First-principles data

Pb4HfZrTi2O12 in I4mm was studied in PBEsol, where its ΔE_f equals -2.50 eV per atom.

ordered Na0.5Li0.5NbO3 in R3, #146 was studied in AM05, where its ΔE_f equals -2.55 eV per atom.

Experiment gives InAs (F-43m) a surface energy of 0.43 J/m² (single crystal, (110) face, indentation). indium arsenide(001) in Pa-3, #205 (slab thickness = 7.4 Å) was studied in PET-OMat-S+D3(BJ) (machine-learned potential) (remark: doubtful: the cells may differ in a second way, such as a distortion that only some of them made, so their differences needn't come from the stated change), where its surface energy equals 0.49 J m-2.

L12 Pd3Fe(111) (slab thickness = 11.2 Å) was studied in MEAM (force field), where its surface energy equals 1.78 J m-2.